DFT results

Task: estimate the r2SCAN+rVV10 result for rhombohedral SnHgSe2 (R3m) (remark: doubtful).
Answer: electron effective mass 0.64 m₀

Q: What does DFT-PBEsol give for monoclinic GaAl4Sb5 (Cm)?
A: The electron effective mass is 0.19 m₀.

Q: What does HSE12 give for cubic Ca2MnTeO6 (Fm-3m) (remark: not the ground state)?
A: The electron effective mass is 0.34 m₀.

Q: What does DFT-PBEsol give for trigonal ScCu2YO4 (P-3m1)?
A: The electron effective mass is 0.87 m₀.

Q: What does DFT-r2SCAN give for orthorhombic SrCaPb2O6 (Pmc2_1)?
A: The electron effective mass is 0.51 m₀.

Q: What does DFT-HSE06 give for trigonal SrAg2Se2 (P-3m1)?
A: The electron effective mass is 0.15 m₀.

Q: What does r2SCAN+SOC give for rhombohedral Al2B2P3Sb (R3m)?
A: The electron effective mass is 0.36 m₀.

Task: estimate the DFT-r2SCAN result for tetragonal Pb2GaNbO6 (P4/mmm) (remark: doubtful).
Answer: electron effective mass 0.45 m₀

Task: estimate the DFT-PBEsol result for rhombohedral Ba2PCl (R-3m).
Answer: electron effective mass 0.46 m₀

Q: What does DFT-HSE06 give for monoclinic B2Al2NP3 (C2)?
A: The electron effective mass is 0.29 m₀.

Q: What does HSE12 give for Zn2Ga2O5 (R3m)?
A: The electron effective mass is 0.27 m₀.

Task: estimate the r2SCAN+rVV10 result for rhombohedral Zn3Sc2O6 (R3m).
Answer: electron effective mass 0.35 m₀

Task: estimate the DFT-r2SCAN result for CuAlSiSe4 (I-4) (remark: doubtful).
Answer: electron effective mass 0.28 m₀

Task: estimate the DFT-r2SCAN result for monoclinic YLuO4 (C2/m) (remark: doubtful).
Answer: electron effective mass 5.35 m₀

Q: What does DFT (LDA) give for Ca5S4Se (I4/mmm) (remark: doubtful)?
A: The electron effective mass is 0.37 m₀.

Task: estimate the DFT-PBEsol result for KNa2RbAg2Bi2 (Pm).
Answer: electron effective mass 0.15 m₀